Calculated properties

[r²SCAN] AgRh₃Pt₅ (Fmm2, no. 42): bulk modulus B0 = 247 GPa
[r²SCAN] BZO (I4/mcm, no. 140): bulk modulus B0 = 159 GPa